## C96H54 model of a-C:H at 36 at% H, reaction C-C + HBr → C-Br + H-C of one molecule with one C-C bond, for one 1.58 Å bond taken as typical, between an attacked C with 2 H and 2 C nearest neighbours and a leaving C with 1 H and 3 C at 101°, 106° and 113° to the bond
r2SCAN+rVV10 results
remark: the glass is a bond-switching model; the highest of 2 saddles
zero-point correction to the transition-state energy (relative to the free gas and the empty glass): -0.04 eV